Al6 As1 N5 (space group P31m)
functional: rMS-RPBEl
remark: doubtful: it includes the strain energy of another functional's geometry
energy of mixing from AlN and AlAs in the P63mc structure: 165.7 meV/atom